Computed values

## inverse spinel MgGa2O4 (space group Imma), +0.75% uniaxial strain along [001]
DFT (PBEsol) results
computed E<sub>g</sub> (direct): 2.614 eV

## ruthenium
GFN1-xTB (tight binding) results
c<sub>44</sub>: 130.5 GPa
experiment: C44 180.6 GPa (hcp, single crystal, 298 K, adiabatic)